Calculated properties

An N atom (bonded to 3 Si at 1.79 to 1.82 Å; 2.3 Å from the defect's centre; 4.8 Å into the amorphous Si3N4 from the interface at the Ga face (0001) of GaN) at an N vacancy (charge +1; 3.7 Å into the amorphous Si3N4 from the interface at the Ga face (0001) of GaN) in a stack of Si<sub>3</sub>N<sub>4</sub>/GaN (polar faces) was studied in HSE06 (remark: one small model of the interface; includes a wider rearrangement of the stack; a lower structure may be missing), where its ground-state intrinsic atomic orbital (IAO) charge on the nitrogen atom equals -1.05 e.

Within HSE06, an N atom (bonded to 3 Ga at 1.94 to 1.96 Å; 0.0 Å from the defect's centre; 1.2 Å into the Al0.25Ga0.75N from the interface at the N face (000-1) of Al0.25Ga0.75N) at an N dangling bond (backed by three Ga) (charge 0; spin moment 1 μB; 1.2 Å into the Al0.25Ga0.75N from the interface at the N face (000-1) of Al0.25Ga0.75N) in a stack of Al2O3 on Al0.25Ga0.75N(0001) (remark: one small model of the interface; the glass has partly ordered) is found to have a ground-state intrinsic atomic orbital (IAO) charge on the nitrogen atom of -0.57 e.